Computed values

With DFT-r2SCAN, we obtain for Mn substituting for Cr in MgCr2O4 in Fd-3m (12.5% Mn) (remark: not the ground state) a lattice constant a of 8.368 Å, a mean distance from the doped site to its 6 nearest neighbours of 2.027 Å and a change in volume per atom of 0.352 %.